- B2 W0.5Mo0.5: TPSS (remark: doubtful: it includes the strain energy of another functional's geometry) energy per atom referenced to the Cmmm structure -10.46 meV atom⁻¹
- AlV (#166): rSCAN (remark: doubtful: it includes the strain energy of another functional's geometry) energy per atom referenced to the Cmmm structure 195.0 meV atom⁻¹
- O5Ta2 (#65), started as P2/m: DFT-PBEsol energy per atom referenced to the Cmmm structure 0.00 meV atom⁻¹